DFT results

## Cd3Hg2SeTe4 in I-4m2
CAM-B3LYP results
calculated lowest direct band-gap energy E_dir: 2.856 eV

## Nb2Ge in P4/nmm
rev-vdW-DF2 results
formation energy: -0.38 eV atom⁻¹

## EuPtSn2Si in I4mm
HSE results
calculated band gap: 0.00 eV

## Hf2SnN in R-3m, on the lattice of Ti2SnN
r²SCAN results
remark: without LO-TO splitting
highest phonon wavenumber at q = 0 (without LO–TO splitting): 627 1/cm

## CdNa2STe in P3m1
rVV10 results
bulk modulus: 28 GPa

## Y6C3Se2S in C2/m
GGA-PBEsol results
remark: without LO-TO splitting
highest phonon wavenumber at q = 0 (without LO–TO splitting): 455 1/cm

## InGa2Al2P5 in Imm2
PET-MAD-S 1.6 (machine-learned potential) results
remark: without LO-TO splitting
highest phonon wavenumber at q = 0 (without LO–TO splitting): 455 1/cm

## silver aluminium oxide (AgAlO2) in I-42d
r²SCAN results
ρ: 5.475 g/cm^3
average nearest-neighbor distance: 1.920 Å
lattice parameter a: 4.981 Å
lattice parameter c: 8.158 Å
shortest Ag–X distance (X any atom): 2.399 Å

## InCuPd2 in P4/mmm
GGA-PBEsol results
lowest zone-center optical phonon frequency (negative if imaginary): 114.3 1/cm
basal-plane ρe-ph at 300 K: 8.456 micro-ohm cm
ρc (phonon-limited, 300 K): 4.906 micro-ohm cm
λ: 0.135
300 K electron mean free path: 27.44 nm

## PbSr4S5 in I4/m
GGA-PBEsol results
formation energy: -1.89 eV atom⁻¹

## Mo2SSe2Te in Pm, biaxially strained by +1% in the (001) plane
HISS results
calculated lowest direct band-gap energy E_dir: 1.880 eV

## In2CoAgAu2 in C2
DFT-LDA results
remark: not the ground state
net spin moment: 0.00 μB per atom

## PtCu in P4/nmm
EAM (force field) results
atomic volume: 13.0 Å3/atom

## Al2InSc2N5 in R-3m, biaxially strained by -3.6% in the (0001) plane
PET-MAD-S 1.6 (machine-learned potential) results
atomic volume: 9.7 Å3/atom

## Cd4SSeTe2 in Pmm2
rVV10 results
calculated band gap: 0.00 eV

## CdPb6STe6 in R3m
r²SCAN results
lowest zone-center optical phonon frequency (negative if imaginary): 12.85 1/cm